Simulation summary

Task: estimate the binary-encounter-Bethe (BEB) theory on G0W0 levels//ωB97X-D3(BJ) result for gaseous Zr(OMe)3 (name: trimethoxozirconium) (remark: not checked against measurements).
Answer: σ_max (total electron-impact ionization) 20.3 Å² and E(σ_max) for electron-impact ionization 78 eV

Q: What does binary-encounter-Bethe (BEB) theory on G0W0 levels//ωB97X-D3(BJ) give for gaseous Ru(iPrCp)2 (name: bis(isopropylcyclopentadienyl)ruthenium) (remark: not checked against measurements)?
A: The σ_max (total electron-impact ionization) is 50.2 Å² and the E(σ_max) for electron-impact ionization is 70 eV.

Task: estimate the binary-encounter-Bethe (BEB) theory on G0W0 levels//ωB97X-D3(BJ) result for gaseous Si(NCO)3 (name: tris(isocyanato)silicon) (remark: this method missed its lab check).
Answer: σ_max (total electron-impact ionization) 16.0 Å²

Task: estimate the binary-encounter-Bethe (BEB) theory on G0W0 levels//ωB97X-D3(BJ) result for gaseous SnF4(CO) (name: carbonyltetrafluorotin) (remark: this method missed its lab check).
Answer: σ_max (total electron-impact ionization) 10.2 Å²